{"formula": "glassy Si₄O₅N₂", "case": "reaction Si-N + HCl → Si-Cl + H-N of one molecule with one Si-N bond, in the product, for one typical 1.71 Å Si–N bond, with the attacked Si bonded to 1 O and 3 N and the leaving N to 3 Si at 113° and 119° to the bond", "xc": "r2SCAN+rVV10", "remark": "a learned potential made the glass; the attacked bond doesn't fully break", "atoms-in-molecules (AIM) charge on the Si undergoing attack [e]": 3.08, "Bader charge on the leaving N atom [e]": -2.07, "q_Bader(Cl of the molecule) [e]": -0.74, "QTAIM charge of the transferred H atom [e]": 0.50}